Simulation summary

Ga6Sb4O15 (space group P6_3mc)
functional: r2SCAN
formation energy per atom: -1.74 eV per atom

HgCd2SeS2 (space group Cmc2_1)
functional: HSE06+D3
magnetic moment: 0.00 μB per atom

NaGaSi (space group P4/nmm)
functional: r2SCAN
bulk modulus K: 41 GPa

(011) Ni13Pd4PtIn6N4 surface (space group Pmm2), treated as non-magnetic
functional: r2SCAN
E_surf: 1.43 J m-2

Rb8CrMo7Sb8O48 (space group Cm)
functional: r2SCAN
mass density: 4.77 g/cm³
decomposition energy ΔEd (compound minus competing phases): 15 meV/atom
atomization energy per atom: 4.76 eV per atom

Ti3P2SI (space group P3m1)
functional: r2SCAN+D4
formation energy per atom: -1.22 eV per atom

Li2Ba2SrCaSi2N6 (space group Cc)
functional: r2SCAN
electronic dielectric permittivity εel (r2SCAN meta-GGA): 5.00

La5Sn3Se (space group P6_3/mcm)
functional: LDA
formation energy per atom: -1.08 eV per atom